Computed values

- low-quartz SiO2(10-10) with 7.6 vicinal silanols per nm², reaction O-H* + InMe3 → O-InMe2* + CH4 (first ligand exchange), surface cell area 1.31 nm²: RPBE//r²SCAN+rVV10 (remark: not checked against measurements) binding energy before reaction (negative if bound) 0.18 eV, energy change on going from the separated reactants to the separated products -1.27 eV, pre-desorption reaction energy, from separated reactants to adsorbed products -1.17 eV, E_des of the gaseous product -0.11 eV